optB88-vdW gives hexagonal Ca3AuIn3SiGe (No. 174) (remark: doubtful: it includes the strain energy of another functional's geometry) an energy of mixing from Ca3AuIn3Ge2 and Ca3AuIn3Si2 in the P-62m structure of 0.076 meV/atom.